{"formula": "Mo4Cu3", "sg": "Fmmm, orthorhombic", "xc": "r2SCAN+SOC", "density of states N(E) averaged over approximately E_F ± 0.2 eV [states/eV per atom]": 0.620}
{"formula": "Sc2InS", "sg": "R3m", "xc": "N12", "density of states N(E) averaged over approximately E_F ± 0.2 eV [states/eV per atom]": 0.557, "mean magnitude of the group velocity on the Fermi surface [10⁵ m/s]": 3.480}
{"formula": "gadolinium ditelluride (GdTe2)", "sg": "P4/nmm, tetragonal", "case": "+2% uniaxial strain along [001], other dimensions held", "xc": "DFT-PBEsol", "remark": "doubtful", "density of states N(E) averaged over approximately E_F ± 0.2 eV [states/eV per atom]": 1.017}
{"formula": "TiNb6In", "sg": "Amm2, orthorhombic", "case": "at 1.5 GPa", "xc": "DFT-PBEsol", "density of states N(E) averaged over approximately E_F ± 0.2 eV [states/eV per atom]": 0.916}
{"formula": "MgPd5", "sg": "R32, rhombohedral", "xc": "DFT-PBEsol", "density of states N(E) averaged over approximately E_F ± 0.2 eV [states/eV per atom]": 1.422}
{"formula": "Au4Ag2In3", "sg": "C2/m", "xc": "HSEsol+SOC", "density of states N(E) averaged over approximately E_F ± 0.2 eV [states/eV per atom]": 0.252}
{"formula": "3R-tantalum carbosulfide", "case": "+1% biaxial strain in the (0001) plane", "xc": "HSE06+D3(BJ)", "density of states N(E) averaged over approximately E_F ± 0.2 eV [states/eV per atom]": 0.238, "E(ε) − E(0) [meV atom⁻¹]": 3.629, "mean in-plane stress σ_∥ (positive = tensile) [GPa]": 3.771}
{"formula": "PdCrS4", "sg": "P2/m, monoclinic", "xc": "vdW-DF-cx", "density of states N(E) averaged over approximately E_F ± 0.2 eV [states/eV per atom]": 0.433, "spin polarisation near the Fermi level [%]": 54.25, "highest spin moment of any atom [μB]": 2.508}
{"formula": "LiRhCo2C", "sg": "P4/mmm, tetragonal", "xc": "DFT (LDA)", "density of states N(E) averaged over approximately E_F ± 0.2 eV [states/eV per atom]": 0.967, "spin polarisation near the Fermi level [%]": -71.28, "highest spin moment of any atom [μB]": 0.845}
{"formula": "Ti2Al", "sg": "Cmcm", "xc": "LDA+SOC", "density of states N(E) averaged over approximately E_F ± 0.2 eV [states/eV per atom]": 0.958}
{"formula": "Sc2Cu", "sg": "I4/mmm", "xc": "AM05", "density of states N(E) averaged over approximately E_F ± 0.2 eV [states/eV per atom]": 1.491, "mean magnitude of the group velocity on the Fermi surface [10⁵ m/s]": 2.017}
{"formula": "PtNi7", "sg": "Cmmm", "case": "+0.8% biaxial strain in the (001) plane", "xc": "DFT-PBEsol", "density of states N(E) averaged over approximately E_F ± 0.2 eV [states/eV per atom]": 1.616, "spin polarisation near the Fermi level [%]": -76.46, "highest spin moment of any atom [μB]": 0.660, "E(ε) − E(0) [meV atom⁻¹]": 1.154, "mean in-plane stress σ_∥ (positive = tensile) [GPa]": 2.110}
{"formula": "SrZrSb2", "sg": "R-3m, rhombohedral", "xc": "MVS", "density of states N(E) averaged over approximately E_F ± 0.2 eV [states/eV per atom]": 0.152, "mean magnitude of the group velocity on the Fermi surface [10⁵ m/s]": 5.330}
{"formula": "CeCo2Ga2", "sg": "I4/mmm", "xc": "DFT-r2SCAN", "density of states N(E) averaged over approximately E_F ± 0.2 eV [states/eV per atom]": 1.053, "spin polarisation near the Fermi level [%]": 49.24, "highest spin moment of any atom [μB]": 0.573}
{"formula": "Sc4Ag2InAl", "sg": "R-3m, rhombohedral", "xc": "DFT-PBEsol", "density of states N(E) averaged over approximately E_F ± 0.2 eV [states/eV per atom]": 0.858}
{"formula": "CuIn2Bi", "sg": "R3m, rhombohedral", "case": "+2.4% biaxial strain in the (0001) plane", "xc": "r2SCAN-L", "density of states N(E) averaged over approximately E_F ± 0.2 eV [states/eV per atom]": 0.407, "mean magnitude of the group velocity on the Fermi surface [10⁵ m/s]": 9.321}
{"formula": "Mo8Cr", "sg": "I4/mmm, tetragonal", "case": "+2% biaxial strain in the (001) plane", "xc": "DFT-PBEsol", "density of states N(E) averaged over approximately E_F ± 0.2 eV [states/eV per atom]": 0.664, "mean in-plane stress σ_∥ (positive = tensile) [GPa]": 10.38}
{"formula": "IrSn2", "sg": "Fm-3m, cubic", "xc": "DFT-HSE06", "density of states N(E) averaged over approximately E_F ± 0.2 eV [states/eV per atom]": 0.349, "mean magnitude of the group velocity on the Fermi surface [10⁵ m/s]": 8.992}
{"formula": "Fe4Cd3Ge", "sg": "P4/mmm", "case": "on the lattice of Fe4Al3Ge", "xc": "PBEsol+SOC", "density of states N(E) averaged over approximately E_F ± 0.2 eV [states/eV per atom]": 0.858, "highest spin moment of any atom [μB]": 1.799, "largest orbital moment magnitude on any atom [μB]": 0.062}
{"formula": "Zr2WSi2", "sg": "P4/mbm, tetragonal", "case": "+2.4% biaxial strain in the (001) plane", "xc": "DFT-PBEsol", "density of states N(E) averaged over approximately E_F ± 0.2 eV [states/eV per atom]": 0.337, "E(ε) − E(0) [meV atom⁻¹]": 19.89, "mean in-plane stress σ_∥ (positive = tensile) [GPa]": 7.892}
{"formula": "rock-salt TaC", "sg": "Fm-3m", "xc": "rVV10", "density of states N(E) averaged over approximately E_F ± 0.2 eV [states/eV per atom]": 0.318, "mean magnitude of the group velocity on the Fermi surface [10⁵ m/s]": 9.514}
{"formula": "Ti3Co4", "sg": "I4/mmm, tetragonal", "xc": "DFT-PBEsol", "density of states N(E) averaged over approximately E_F ± 0.2 eV [states/eV per atom]": 1.210, "highest spin moment of any atom [μB]": 1.351}
{"formula": "Al2GaP2As", "sg": "Immm, orthorhombic", "case": "at 10 GPa", "xc": "DFT-PBEsol", "density of states N(E) averaged over approximately E_F ± 0.2 eV [states/eV per atom]": 0.387}
{"formula": "yttrium disilicide (YSi2)", "sg": "P6/mmm, hexagonal", "case": "+1% uniaxial strain along [0001]", "xc": "DFT-PBEsol", "density of states N(E) averaged over approximately E_F ± 0.2 eV [states/eV per atom]": 0.578, "mean magnitude of the group velocity on the Fermi surface [10⁵ m/s]": 7.004, "E(ε) − E(0) [meV atom⁻¹]": 0.730, "applied uniaxial stress (σ > 0 for tension) [GPa]": 1.163}
{"formula": "Al2TaN3O", "sg": "Immm", "xc": "DFT-HSE06", "density of states N(E) averaged over approximately E_F ± 0.2 eV [states/eV per atom]": 0.087}
{"formula": "LiVC2O6", "sg": "R-3, rhombohedral", "xc": "PBEsol+SOC", "density of states N(E) averaged over approximately E_F ± 0.2 eV [states/eV per atom]": 0.526, "highest spin moment of any atom [μB]": 1.857, "largest orbital moment magnitude on any atom [μB]": 0.049}
{"formula": "Co2NiAl", "sg": "Fm-3m, cubic", "case": "+1.6% uniaxial strain along [111]", "xc": "WC", "density of states N(E) averaged over approximately E_F ± 0.2 eV [states/eV per atom]": 0.964, "mean magnitude of the group velocity on the Fermi surface [10⁵ m/s]": 2.180, "spin polarisation near the Fermi level [%]": -49.55, "highest spin moment of any atom [μB]": 0.986}
{"formula": "Cd2LaNi", "sg": "Cmcm, orthorhombic", "xc": "DFT (LDA)", "density of states N(E) averaged over approximately E_F ± 0.2 eV [states/eV per atom]": 0.498}
{"formula": "ZrPt2Si2", "sg": "I4/mmm, tetragonal", "case": "on the lattice of ZrNi2Si2", "xc": "MS1", "density of states N(E) averaged over approximately E_F ± 0.2 eV [states/eV per atom]": 0.537}
{"formula": "CsCl-type RhIn", "case": "+1.5% uniaxial strain along [111], other dimensions held", "xc": "DFT-PBEsol", "density of states N(E) averaged over approximately E_F ± 0.2 eV [states/eV per atom]": 0.618, "mean magnitude of the group velocity on the Fermi surface [10⁵ m/s]": 3.779, "E(ε) − E(0) [meV atom⁻¹]": 2.959, "applied uniaxial stress (σ > 0 for tension) [GPa]": 4.010}
{"formula": "Mo2Ir3Ni3", "sg": "P-6m2", "xc": "r2SCAN+rVV10", "density of states N(E) averaged over approximately E_F ± 0.2 eV [states/eV per atom]": 0.809}
{"formula": "NbSn2S4Se2", "sg": "P3m1", "xc": "BEEF-vdW", "density of states N(E) averaged over approximately E_F ± 0.2 eV [states/eV per atom]": 0.371}